Computed values

PET-OMat-S (machine-learned potential) predicts that Cd3Mg3S2Te4 (P3m1) has a lowest q = 0 optical phonon frequency ν$_{opt}$ (minus sign if imaginary) of 21.12 cm⁻¹.
r²SCAN+D3(BJ) gives triclinic C$_{10}$H$_{10}$Cl$_{2}$HgN$_{6}$O$_{2}$ (P$\bar{1}$, No. 2) (under 4.5 GPa) a lowest q = 0 optical phonon frequency ν$_{opt}$ (minus sign if imaginary) of 25.70 cm⁻¹.
DFT (r2SCAN) gives CaLaPTe (R3m) a lowest q = 0 optical phonon frequency ν$_{opt}$ (minus sign if imaginary) of 92.63 cm⁻¹.
rVV10 gives CH4 (I-43m) (remark: doubtful: two programs disagree under rVV10) a lowest q = 0 optical phonon frequency ν$_{opt}$ (minus sign if imaginary) of 148.0 cm⁻¹.
PET-OMat-S (machine-learned potential) gives trigonal CrNb$_{5}$C$_{3}$N$_{3}$ (P3m1, No. 156) a lowest q = 0 optical phonon frequency ν$_{opt}$ (minus sign if imaginary) of 77.69 cm⁻¹.
rVV10 gives C8H9N3O2Se2 (P-1) a lowest q = 0 optical phonon frequency ν$_{opt}$ (minus sign if imaginary) of 36.09 cm⁻¹.
DFT (PBEsol) gives cubic GaCo$_{4}$Fe$_{8}$Ge$_{3}$ (P$\bar{4}$3m, No. 215) a lowest q = 0 optical phonon frequency ν$_{opt}$ (minus sign if imaginary) of 113.9 cm⁻¹.
r²SCAN+D3(BJ) gives rhombohedral neptunyl difluoride (NpO$_{2}$F$_{2}$) (R$\bar{3}$m, No. 166) (remark: doubtful) a lowest q = 0 optical phonon frequency ν$_{opt}$ (minus sign if imaginary) of 64.78 cm⁻¹.
hybrid DFT (HSE06) gives trigonal InNi$_{2}$PdSb (P3m1, No. 156) a lowest q = 0 optical phonon frequency ν$_{opt}$ (minus sign if imaginary) of 89.64 cm⁻¹.
PET-OMAD-S (machine-learned potential) gives trigonal Cu$_{2}$Si$_{3}$ (P$\bar{3}$m1, No. 164) a lowest q = 0 optical phonon frequency ν$_{opt}$ (minus sign if imaginary) of 107.3 cm⁻¹.
DFT (PBEsol) predicts that tetragonal AlPd$_{8}$ (I4/mmm, No. 139) has a lowest q = 0 optical phonon frequency ν$_{opt}$ (minus sign if imaginary) of 112.1 cm⁻¹.
r²SCAN+D3(BJ) gives tetragonal CBrN (P4/nmm, No. 129) (under 1 GPa) a lowest q = 0 optical phonon frequency ν$_{opt}$ (minus sign if imaginary) of 76.71 cm⁻¹.
DFT (PBEsol) predicts that tetragonal NiCo$_{2}$Fe (P4/mmm, No. 123) has a lowest q = 0 optical phonon frequency ν$_{opt}$ (minus sign if imaginary) of 196.0 cm⁻¹.
MACE-MPA-0+D3(BJ) (machine-learned potential) gives Sc3GaAl4N8 (Cm) a lowest q = 0 optical phonon frequency ν$_{opt}$ (minus sign if imaginary) of 110.9 cm⁻¹.
r²SCAN+D3(BJ) predicts that monoclinic C$_{4}$H$_{2}$N$_{2}$O$_{4}$ (P2$_{1}$/c, No. 14) (under 4.5 GPa) has a lowest q = 0 optical phonon frequency ν$_{opt}$ (minus sign if imaginary) of 104.8 cm⁻¹.
PET-OMAD-S (machine-learned potential) gives orthorhombic Al$_{6}$P$_{4}$SbAs (C222, No. 21) a lowest q = 0 optical phonon frequency ν$_{opt}$ (minus sign if imaginary) of 83.82 cm⁻¹.
EAM (force field) predicts that Fe2Co3Pt4 (C2/m) has a lowest q = 0 optical phonon frequency ν$_{opt}$ (minus sign if imaginary) of 66.07 cm⁻¹.
hybrid DFT (HSE06) gives Ti2NiCd5 (I4/mmm) a lowest q = 0 optical phonon frequency ν$_{opt}$ (minus sign if imaginary) of 80.16 cm⁻¹.
PET-OMAD-S (machine-learned potential) predicts that rhombohedral Al$_{5}$In$_{2}$P$_{7}$ (R3m, No. 160) has a lowest q = 0 optical phonon frequency ν$_{opt}$ (minus sign if imaginary) of 36.59 cm⁻¹.
PET-OMat-S (machine-learned potential) gives Ag5GaAs (P4/mmm) a lowest q = 0 optical phonon frequency ν$_{opt}$ (minus sign if imaginary) of 46.76 cm⁻¹.
DFT (PBEsol) gives trigonal caesium metaarsenite (CsAsO$_{2}$) (P3$_{1}$21, No. 152) a lowest q = 0 optical phonon frequency ν$_{opt}$ (minus sign if imaginary) of -78.15 cm⁻¹, an average ε$_{∞}$ of 4.023, an isotropically averaged refractive index n(λ → ∞) of 2.006 and a n$_{e}$ − n$_{o}$ of 0.087.
PET-OMat-S (machine-learned potential) gives tetragonal In$_{2}$AgAsSe$_{2}$ (I$\bar{4}$m2, No. 119) a lowest q = 0 optical phonon frequency ν$_{opt}$ (minus sign if imaginary) of 34.36 cm⁻¹.
rVV10 gives hexagonal PdCo$_{4}$Fe (P6/mmm, No. 191) a lowest q = 0 optical phonon frequency ν$_{opt}$ (minus sign if imaginary) of 71.09 cm⁻¹.
DFT (PBEsol) gives HfFeRhTl (F-43m) a lowest q = 0 optical phonon frequency ν$_{opt}$ (minus sign if imaginary) of 137.4 cm⁻¹.